DFT results

Formula, Space group, Case, Functional, Remark, Result
Al11Sc12SbN24, "P1, No. 1", no spin, DFT-HSE06, -, formation enthalpy -1.5 eV atom⁻¹
LaZn3As3, Pnma, -, a search for surface states (r2SCAN), may differ on a face or cut of like energy, theoretical extension of empty surface states into the gap from the conduction band edge 0.00 eV; theoretical extension of filled surface states into the gap from the valence band edge 0.00 eV; theoretical total in-gap energy width of surface states 0.00 eV
Sillén-type BaBiO2Br, Cmcm, -, r2SCAN+rVV10, -, volume 23 Å³ per atom
molybdenum(VI) nitride trichloride, "P-1, No. 2", -, DFT-HSE06, -, theoretical bandgap energy 2.7 eV